DFT results

MoCo3 (Pmmn, no. 59), (100) facet, 8.0-Å-thick slab by WC (remark: doubtful: it includes the strain energy of another functional's geometry) -> γ_surf 3.0 J/m2
CaYAuGe (F-43m), (110) surface, 10.1 Å film by PET-OMAD-S (machine-learned potential) -> γ_surf 0.8 J/m2
Sb2OS2 (Cmc2_1, no. 36), (110) facet, 14.8-Å-thick slab by DFT (PBEsol) -> γ_surf 0.3 J/m2
PtNi2CuAl4 (P4mm, no. 99), (110) facet, 10.3-Å-thick slab by r2SCAN+rVV10 -> γ_surf 1.6 J/m2
La3Rh4Ga2 (C2/m), (010) surface, 6.3 Å film by hybrid DFT (HSE06) (remark: doubtful: it includes the strain energy of another functional's geometry) -> γ_surf 1.2 J/m2
CoAg2Cu (R3m, no. 160), (11-20) facet, 8.1-Å-thick slab by DFT (r2SCAN) -> γ_surf 1.1 J/m2
IrNi3 (P4/mmm, no. 123), (110) facet, 11.0-Å-thick slab by DFT (PBEsol) -> γ_surf 2.7 J/m2
Pt2CuIn4 (R-3m, no. 166), (11-20) facet, 4.3-Å-thick slab by hybrid DFT (HSE06) (remark: doubtful: it includes the strain energy of another functional's geometry) -> γ_surf 0.9 J/m2